Calculated properties

PBEsol predicts that cadmium on the palladium site (Cd_Pd) in orthorhombic palladium monosilicide (1 in every 16 substituted) has a density of states within about 0.4 eV of the Fermi energy of 0.308 states/eV per atom.

HISS gives tantalum on the niobium site (Ta_Nb) in NbRuCo4 in F-43m (1 in every 4 substituted) a density of states within about 0.4 eV of the Fermi energy of 0.409 states/eV per atom, a DOS spin polarization near E_F of -31.08 %, a cell spin magnetic moment of 34.85 μ_B and a maximum atom-resolved spin moment of 2.148 μ_B.

r2SCAN predicts that a neutral As vacancy in Y8As3Te4Se in R-3m (32-atom cell) has a mean radial displacement of the defect's first coordination shell (positive outward) of 0.003 Å and a greatest distance moved by any host atom of 0.054 Å.

WC gives the (010) facet of La6NSe3S2 in C2/m (thickness t = 12.3 Å) (remark: doubtful: it includes the strain energy of another functional's geometry) a surface energy γ of 1.02 J/m2.

HSE06 predicts that the (001) facet of TiMnO4 in P2/c (thickness t = 9.7 Å) (remark: not the ground state) has a computed energy band gap of 2.45 eV.

PBEsol predicts that arsenic on the sulfur site (As_S) in MnNi3S4 in P-43m (1 in every 16 substituted) has a substitution energy E_sub of 1.05 eV.

SCAN+rVV10 gives antimony on the niobium site (Sb_Nb) in Li2NbO3 in C2/m (1 in every 6 substituted) a computed largest gap near E_F of 1.861 eV and a computed HOMO-LUMO energy gap ΔE_HL of 0.964 eV.

r2SCAN gives Au3AgSn3 in R-3 a bulk modulus of 65 GPa.

r2SCAN gives Hf2NiAl3 in P63/mmc an a of 5.222 Å and a c-axis length of 8.163 Å.

HSE06 predicts that iridium on the vanadium site (Ir_V) in YVO4 (yttrium orthovanadate) in I41/amd (Ir doping level: 16.7%) has an a of 7.136 Å, a c-axis length of 6.325 Å, an average distance from the impurity site to the 4 nearest atoms of 1.827 Å and a per-atom volume change ΔV/V_0 of 1.358 %.

HISS+SOC gives Ba3CaMg2 in P4/mmm a computed energy band gap of 0.00 eV.

vdW-DF-C09 gives the (100) facet of Sn3O4 (tritin tetroxide) in Pbam (thickness t = 18.2 Å) a computed smallest direct gap of 1.038 eV.

PET-OMat-S (machine-learned potential) gives Rh6Zn5B in Immm a G_VRH of 57.19 GPa, a Hill-averaged Young's modulus of 154.8 GPa, a Hill-averaged Poisson ratio of 0.354, a longitudinal sound velocity v_l (polycrystalline) of 5.018 km/s, a transverse acoustic velocity v_T in polycrystalline form of 2.388 km/s and a θ_D from the mean sound velocity of 338.6 K.

r²SCAN+D3(BJ) gives neutral antisite calcium on the rubidium sublattice (Ca_Rb) in RbCaCl3 (rubidium calcium chloride) in R3c (periodic cell with 40 atoms) a computed largest gap near E_F of 5.065 eV and a computed HOMO-LUMO energy gap ΔE_HL of 0.593 eV.

revM06 gives Ag substituting for Ti in ramsdellite TiO2 in Pnma (1 in 8) a computed largest gap near E_F of 3.439 eV, a computed HOMO-LUMO energy gap ΔE_HL of 3.439 eV, a cell spin magnetic moment of 1 μ_B and a maximum atom-resolved spin moment of 0.502 μ_B. In experiments on undoped TiO2 (anatase, I41/amd), the band gap is 3.26 eV.

r²SCAN+D3(BJ) predicts that a free-standing 2D crystal of Sb2SSeI2 in Pm (1-layer-thick film) (remark: doubtful) has an ionization potential (IP) of 5.91 eV.

PET-OMAD-S (machine-learned potential) gives HfTiZr6Pd4 in I4mm a bulk modulus of 125 GPa.

HSE06 predicts that indium on the gallium site (In_Ga) (site 1 of 4) in Ga4AlP3As2 in R3m (1 in every 16 substituted) (remark: doubtful: it includes the strain energy of another functional's geometry) has a substitution energy E_sub of 0.60 eV.

r2SCAN gives H2MnSeO5 in C2/c (remark: not the ground state) a maximum atom-resolved spin moment of 4.363 μ_B.

HSE06 gives the (110) facet of Fr2NiCl6 in Fm-3m (thickness t = 3.6 Å) an average nearest-neighbour interatomic distance of 2.515 Å, an extent of the slab's atomic coordinates along the surface normal of 3.157 Å and a shortest interatomic distance of 2.225 Å.

PBEsol+D3(BJ) gives the (100) surface of BaAuZnGa2 in I-4m2 (4.6 Å film) a density of states within about 0.2 eV of the Fermi energy of 0.629 states/eV per atom.

r2SCAN predicts that the (100) facet of LaZnAl in Imm2 (thickness t = 6.9 Å) has a density of states within about 0.2 eV of the Fermi energy of 0.779 states/eV per atom.

r²SCAN+rVV10 predicts that the (10-11) facet of RuCo6 in R-3 (thickness t = 8.3 Å) has a computed energy band gap of 0.00 eV.

AM05 predicts that Cu substituting for Ni in Zr2Ni2Ag in P4/mbm (1 in 12) (remark: doubtful: it includes the strain energy of another functional's geometry) has a substitution energy E_sub of 0.57 eV.